Computed values

With HSE, we obtain for V_Si near the interface of a pseudomorphic Si0.5Ge0.5 epilayer on Si(001) (distance into Si0.5Ge0.5 from interface 1: 0.7 Å, first coordination shell of 2 Ge and 2 Si) (remark: one site in one model; shallow levels aren't counted) a stable charge state q at EF = EV (Si0.5Ge0.5) of 0.00 e and a stable defect charge state at EF = EC of Si0.5Ge0.5 of -2 e.